Task: estimate the DFT (LDA) result for Pb2BiTaO6 (space group P4/mmm).
Answer: N(E) within ~0.2 eV of E_F 0.176 states/eV per atom